OsAl (space group Pm-3m), dissolved Co, rich limits set by the pure elements or spontaneous vacancies, ignoring other compounds; r2SCAN meta-GGA (remark: this method missed its lab check; this route is in doubt); equilibrium activation energy Q for diffusion via Os vacancies in the Os-rich limit, measured from its lowest-energy site 4.18 eV; activation energy for Al-vacancy-mediated diffusion at equilibrium under Os-rich conditions, referenced to the most stable site 6.81 eV; activation energy for Os-vacancy-mediated diffusion at equilibrium under Al-rich conditions, referenced to the most stable site 3.29 eV; equilibrium activation energy Q for diffusion via Al vacancies in the Al-rich limit, measured from its lowest-energy site 9.47 eV